## tetragonal Mg2NbPd3 (P4/mmm)
PET-OMat-S (machine-learned potential) results
energy of formation: -0.6 eV/atom

## monoclinic NaVF4 (P2_1/c)
HSE results
theoretical gap between filled and empty levels: 3.196 eV
largest spin moment on one atom: 1.619 μB

## Nb2NiGe2 (C2/m), (100) surface, 8.6 Å film
vdW-DF3-opt1 results
remark: doubtful: it includes the strain energy of another functional's geometry
surface energy: 2.1 J/m2

## triclinic Si2GeSn (P1), neutral Cu_i, 32-atom cell
HSE results
theoretical gap between filled and empty levels: 0.000 eV

## tetragonal MgScPt6 (P4/mmm)
DFT-LDA results
theoretical band gap: 0.0 eV

## rock-salt NpS
GGA-PBEsol results
density of states within about 0.4 eV of the Fermi level: 2.818 states/eV per atom
spin polarisation near the Fermi level: 78.53 %
largest spin moment on one atom: 3.257 μB
experiment: ordered moment = 0.9 μB (NaCl type, for Np)

## monoclinic BaSr3Cu2 (110) (C2/m), 8.3 Å film
HSE results
theoretical band gap: 0.0 eV

## Ru4FeAl5 (P4/mmm), (110) surface, 6.3 Å film
HSE results
theoretical band gap: 0.0 eV

## cubic Ti2NbIn (110) (Fm-3m), 4.6 Å film
GGA-PBEsol results
surface energy: 1.9 J/m2

## Pd5AgSn3 (P63/mcm), (10-10) surface, 13.7 Å film
HSE results
work function: 4.7 eV

## Fe (Fm-3m), (111) surface, 5.9 Å film
r²SCAN results
remark: doubtful
surface energy: 2.5 J/m2
experiment: Fe (phase not stated): mean surface energy = 2.08 J/m² (at melting point)

## NbFe4B2, (100)-oriented film, about 8 Å thick (on the ordered crystal's own axes), with Co for the outermost Fe
GGA-PBEsol results
work function: 4.8 eV